DFT results

r2SCAN on r2SCAN+rVV10 geometries predicts that the reaction Si-H + H2S → Si-SH + H2 of one molecule with one Si-H bond in hydrogenated amorphous silicon carbide (SiC:H) with 42% H (modelled as Si40C44H60) (mean over 3 typical bonds) (remark: barely checked against measurements; the glass is a bond-switching model; probably about 0.2 eV too low, to judge by coupled cluster on molecules) has an E_TS (vs. free gas + empty glass) of 2.88 eV and an energy barrier relative to the most stable pre-reaction complex at the bond of 2.35 eV.
r2SCAN predicts that a Ga atom (bonded to 5 O; 3.22 Å from the defect) at interstitial H (charge -1; as H on metal; nearest metals Ga at 1.5 Å, Ga at 2.2 Å, Ga at 2.7 Å, Ga at 2.8 Å and Ga at 2.9 Å) in amorphous Ga2O3 (remark: such values missed their lab check; a learned potential made the glass; usually not the lowest form at this charge) has a ⁷¹Ga quadrupolar coupling constant C_Q of -13.2 MHz and an asymmetry parameter of the nuclear quadrupole interaction of 0.62.